First-principles data

Hf2GeSiO8 [I-4, tetragonal], +2.4% biaxial strain in the (110) plane by PBE -> calculated minimum direct band gap 4.546 eV
tetragonal SiS2 [I-42d], -1.5% biaxial strain in the (001) plane by PBEsol0 -> calculated minimum direct band gap 4.386 eV